First-principles data

Ni₃YSi (#99) was studied in DFT-r2SCAN, where its spectral extent of optical hyperbolicity equals 0.00 eV and its mean ε2 over 800–2500 nm (interband only, no Drude term) equals 45.
AuMo₂Hf₃ (#123) was studied in DFT-r2SCAN, where its spectral extent of optical hyperbolicity equals 0.00 eV and its mean ε2 over 800–2500 nm (interband only, no Drude term) equals 48.
Within DFT-r2SCAN, TaTi₂Sc₃N₆ (#12) is found to have a spectral extent of optical hyperbolicity of 0.00 eV and a mean ε2 over 800–2500 nm (interband only, no Drude term) of 13.
Within DFT-r2SCAN, Sr2Zn7 (R-3m) is found to have a spectral extent of optical hyperbolicity of 0.00 eV and a mean ε2 over 800–2500 nm (interband only, no Drude term) of 49.
AuGaAl (P42/mmc) was studied in DFT-r2SCAN, where its spectral extent of optical hyperbolicity equals 0.00 eV and its mean ε2 over 800–2500 nm (interband only, no Drude term) equals 12.
Sn₅In₇ (#25) was studied in DFT-r2SCAN, where its spectral extent of optical hyperbolicity equals 0.00 eV and its mean ε2 over 800–2500 nm (interband only, no Drude term) equals 74.
Within DFT-r2SCAN, Pt₄CaSr₂Ge₃ (#115) is found to have a spectral extent of optical hyperbolicity of 0.00 eV and a mean ε2 over 800–2500 nm (interband only, no Drude term) of 34.
Sr2Ag3Sn4Ge (P-4m2) was studied in DFT-r2SCAN, where its spectral extent of optical hyperbolicity equals 0.00 eV and its mean ε2 over 800–2500 nm (interband only, no Drude term) equals 30.
Within DFT-r2SCAN, Al₁₁PdSr (#12) is found to have a spectral extent of optical hyperbolicity of 0.00 eV and a mean ε2 over 800–2500 nm (interband only, no Drude term) of 80.
Within DFT-r2SCAN, AgPd₂Sc₄ (#166) is found to have a spectral extent of optical hyperbolicity of 0.00 eV and a mean ε2 over 800–2500 nm (interband only, no Drude term) of 36.
Al₃Pt₄PdLa₂ (#115) was studied in DFT-r2SCAN, where its spectral extent of optical hyperbolicity equals 0.00 eV and its mean ε2 over 800–2500 nm (interband only, no Drude term) equals 45.
Al₂Ga₂Ag₅ (#12) was studied in DFT-r2SCAN, where its spectral extent of optical hyperbolicity equals 0.00 eV and its mean ε2 over 800–2500 nm (interband only, no Drude term) equals 61.
Within DFT-r2SCAN, Ga₂InCu₂ (#194) is found to have a spectral extent of optical hyperbolicity of 0.00 eV and a mean ε2 over 800–2500 nm (interband only, no Drude term) of 46.
RuTh₆Te₂ (#189) was studied in r2SCAN+rVV10, where its spectral extent of optical hyperbolicity equals 0.00 eV and its mean ε2 over 800–2500 nm (interband only, no Drude term) equals 65.
Y4RuPt3 (P4/mmm) was studied in DFT-r2SCAN, where its spectral extent of optical hyperbolicity equals 0.00 eV and its mean ε2 over 800–2500 nm (interband only, no Drude term) equals 30.
Within r2SCAN+rVV10, Y₃AsTe₂ (#71) is found to have a spectral extent of optical hyperbolicity of 0.00 eV and a mean ε2 over 800–2500 nm (interband only, no Drude term) of 6.1.
Pd₂Y₃Si₄ (#12) was studied in DFT-r2SCAN, where its spectral extent of optical hyperbolicity equals 0.00 eV and its mean ε2 over 800–2500 nm (interband only, no Drude term) equals 30.
Within DFT-r2SCAN, Cd₃Rh₂Mg₃ (#189) is found to have a spectral extent of optical hyperbolicity of 0.00 eV and a mean ε2 over 800–2500 nm (interband only, no Drude term) of 34.
Within DFT-r2SCAN, AuAg₂Mg₃ (#164) is found to have a spectral extent of optical hyperbolicity of 0.00 eV and a mean ε2 over 800–2500 nm (interband only, no Drude term) of 18.
Within DFT-r2SCAN, In₂Mg₃La (#71) is found to have a spectral extent of optical hyperbolicity of 0.00 eV and a mean ε2 over 800–2500 nm (interband only, no Drude term) of 37.
Within DFT-r2SCAN, Pd₅SrAs₃ (#63) is found to have a spectral extent of optical hyperbolicity of 0.00 eV and a mean ε2 over 800–2500 nm (interband only, no Drude term) of 37.
Within DFT-r2SCAN, Ca3Au7Si2 (P2/m) is found to have a spectral extent of optical hyperbolicity of 0.00 eV and a mean ε2 over 800–2500 nm (interband only, no Drude term) of 24.
YAg3Zn2 (P63/mmc) was studied in DFT-r2SCAN, where its spectral extent of optical hyperbolicity equals 0.00 eV and its mean ε2 over 800–2500 nm (interband only, no Drude term) equals 41.
AlAuNd (#62) was studied in DFT-r2SCAN, where its spectral extent of optical hyperbolicity equals 0.00 eV and its mean ε2 over 800–2500 nm (interband only, no Drude term) equals 35.